At the LDA level, an Al substitutional on Ge (AlGe) (site 1 of 13) in SnGe13C2 [Cm, #8] (1 out of 39) shows a density of states within about 0.4 eV of the Fermi level of 0.104 states/eV per atom.
At the r²SCAN level, Ga5PtU [P4/mmm, #123] (remark: not the ground state) shows a density of states within about 0.4 eV of the Fermi level of 0.488 states/eV per atom.
According to HSE06, a neutral Nb-on-Ru antisite (NbRu) (13-fold site) in Ru3NbSi2 [P4/mmm, #123] (calculated in a cell of 24 atoms) has a density of states within about 0.4 eV of the Fermi level of 0.343 states/eV per atom.
At the r2SCAN+SOC level, a neutral Zr vacancy (VZr) (site 2 of 2) in Ta4Zr3C7 [P-1, #2] (calculated in a cell of 42 atoms) shows a density of states within about 0.4 eV of the Fermi level of 0.258 states/eV per atom.
According to HISS, a neutral Hf vacancy (VHf) (site 1 of 2) in Al3Ta2Hf4C3 [C2/c, #15] (calculated in a cell of 24 atoms) has a density of states within about 0.4 eV of the Fermi level of 0.316 states/eV per atom.
According to HSE06, a neutral Bi vacancy (VBi) in BiP [P2/m, #10] (calculated in a cell of 32 atoms) has a density of states within about 0.4 eV of the Fermi level of 0.231 states/eV per atom.
According to r²SCAN, a neutral Mg vacancy (VMg) in Pd6ScMg [P4/mmm, #123] (calculated in a cell of 32 atoms) has a density of states within about 0.4 eV of the Fermi level of 0.811 states/eV per atom.
According to OFR2, a neutral Sc vacancy (VSc) in Pd5ScTe [P4/mmm, #123] (calculated in a cell of 28 atoms) has a density of states within about 0.4 eV of the Fermi level of 0.357 states/eV per atom.